Crystal & Case & Method & Remark & log10(net TOF / s⁻¹) at 150 °C, without competing reactions & log10(net TOF / s⁻¹) at 250 °C, without competing reactions & log10(net TOF / s⁻¹) at 350 °C, without competing reactions & log10(net TOF / s⁻¹) at 450 °C, without competing reactions \\
\hline
SiOCH, modeled as methylated amorphous SiO$_{2}$ with 2.8 Si-CH$_{3}$ and 1.4 OH per nm² & reaction C2H3O2* + H2O → AcOH + OH* at a full inhibitor layer of acetic acid (bound by AcOH + OH* → C2H3O2* + H2O; 0.7 per nm²), lateral cell area 1.45 nm², under 10 Pa of gas & transition-state theory on HSE06-D3(BJ)//r2SCAN+rVV10 & r2SCAN+rVV10 missed its lab check on layers' densities and losses; one patch of a glass that a learned potential made; the slab may have a lower form & -1.1 & -1.0 & -0.9 & -0.8 \\